First-principles data

Ir_Sn in tetragonal rutile SnO2 (charge +2, spin 1/2, about D2h symmetry, nucleus: Sn with 6 O at 2.04 to 2.24 Å, 3.77 Å from the atom with the most spin, mean of 4 alike) was studied in DD-PBE0 on HSE06 geometries (remark: the isotropic part lacks core polarization), where its isotropic ¹¹⁹Sn hyperfine coupling constant A_iso equals 10.9 MHz and its A_dip(¹¹⁹Sn) (A∥ = A_iso + 2A_dip) equals -3.98 MHz. Tin diffusing by the vacancy mechanism in ZrC in Fm-3m (substituting for Zr, as a complex with a vacant Zr site) was studied in DFT-r2SCAN (remark: this method missed its lab check; a lower path may be missing), where its activation energy for diffusion with a frozen-in vacancy concentration equals 3.26 eV. the gas-phase dissociative electron attachment e⁻ + SbCl3(SMe2) → SbCl2(SMe2) + Cl⁻ was studied in B2GP-PLYP-D3(BJ)//ωB97X-D3(BJ) (remark: not checked against measurements), where its thermochemical threshold at 0 K equals -0.11 eV. Within TASK on r2SCAN geometries, ZnO (P63mc) with Tl on 6.25% of the Zn sites (2.6×10²¹ cm⁻³) (periodic array of neutral dopants, at the undoped r2SCAN lattice, no spin-orbit coupling) (remark: not checked against measurements; its carriers are neither clearly free nor bound; the conduction band edge is ill-defined) is found to have an energy shift upon doping of the lowest majority-spin level of the split conduction band minimum of -1.166 eV, a share of spectral weight held by the lowest level resulting from the splitting of the majority-spin CBM of 65 %, a shift ΔE of the second-lowest CBM-derived majority-spin level upon doping of 1.214 eV and a spectral weight of level 2 (second-lowest in energy) of the split conduction band edge, majority spin of 31 %.